| Formula | Space group | System | Theory | Result |
|---|---|---|---|---|
| Ta$_4$N$_5$ (tantalum nitride) | #87 | N-site B (5-fold site), 1/20 substitution | DFT-PBEsol | density of states within about 0.4 eV of the Fermi energy 0.209 states/eV per atom |
| Fe$_3$Pt$_2$Ni$_5$ intermetallic | #123 | Ni-site Al (site 2 of 3), x_Al = 20% | DFT (LDA) | density of states within about 0.4 eV of the Fermi energy 1.016 states/eV per atom; electron spin polarization in an energy window around E$_F$ -41.75 %; total spin moment per cell 10.09 μ_B; maximum spin magnetic moment on a single atom 2.642 μ_B |
| Pd$_4$Ni intermetallic | #166 | neutral Ni-on-Pd antisite defect (next to 3 Ni and 9 Pd), 35-site supercell | DFT-r2SCAN | density of states within about 0.4 eV of the Fermi energy 0.990 states/eV per atom; electron spin polarization in an energy window around E$_F$ -37.56 %; total spin moment per cell 16.84 μ_B; maximum spin magnetic moment on a single atom 1.125 μ_B |
| Al$_2$Cu$_2$Pd$_2$ZrHf | #115 | neutral Al-on-Cu antisite defect, 32-site supercell | r2SCAN+SOC | density of states within about 0.4 eV of the Fermi energy 0.307 states/eV per atom |
| Mo$_3$TiS$_4$Se$_4$ | #156 | S-site Br (site 1 of 4), 1/16 substitution | HSE06+D3(BJ) | density of states within about 0.4 eV of the Fermi energy 0.153 states/eV per atom |
| La$_3$Bi$_2$Te (lanthanum bismuth telluride) | #164 | neutral Bi-on-Te antisite defect, 24-site supercell | DFT (LDA) | density of states within about 0.4 eV of the Fermi energy 0.379 states/eV per atom |
| B2 AlRu | - | Al-site Sb, x_Sb = 6.25% | DFT (LDA) | density of states within about 0.4 eV of the Fermi energy 0.718 states/eV per atom |
| Ca3La2 | R-3m | neutral Ca interstitial, 35-atom cell | OFR2 | density of states within about 0.4 eV of the Fermi energy 1.368 states/eV per atom |
| Cd$_3$SnS$_4$ (cadmium tin sulfide) | #123 | S-site Se (next to 5 Cd and 1 Sn), 1/16 substitution | DFT-PBEsol | density of states within about 0.4 eV of the Fermi energy 0.139 states/eV per atom |
| Rh$_2$Al$_5$ intermetallic | #194 | - | HSE12 | density of states within about 0.4 eV of the Fermi energy 0.098 states/eV per atom |
| ScCoFeSi$_2$ (scandium cobalt iron silicide) | #119 | Fe-site Mn, 1/5 substitution | r2SCAN+rVV10 | density of states within about 0.4 eV of the Fermi energy 0.501 states/eV per atom; electron spin polarization in an energy window around E$_F$ -8.33 %; total spin moment per cell 2.873 μ_B; maximum spin magnetic moment on a single atom 2.772 μ_B |
| SrMgZnGe2 | I-4m2 | neutral Ge-on-Zn antisite, 25-atom cell | r2SCAN+SOC | density of states within about 0.4 eV of the Fermi energy 0.324 states/eV per atom |
| Ti3AgS6 | P-31c | Se substituting for S, 1 in 24 | DFT-r2SCAN | density of states within about 0.4 eV of the Fermi energy 0.461 states/eV per atom |
| SrIrGaO$_6$ (strontium iridium gallium oxide) | #149 | Ga-site Zn, 1/6 substitution | DFT-HSE06 | density of states within about 0.4 eV of the Fermi energy 0.151 states/eV per atom |
| Zr$_4$CN$_3$ | #123 | C-site B, 1/4 substitution | DFT-r2SCAN | density of states within about 0.4 eV of the Fermi energy 0.287 states/eV per atom |
| Mn$_2$TiCrTe$_6$ (manganese titanium chromium telluride) | #146 | Mn-site Sn (next to 6 Te and 1 Ti), 1/8 substitution | HISS | density of states within about 0.4 eV of the Fermi energy 0.304 states/eV per atom; electron spin polarization in an energy window around E$_F$ 10.74 %; total spin moment per cell 6.396 μ_B; maximum spin magnetic moment on a single atom 4.624 μ_B |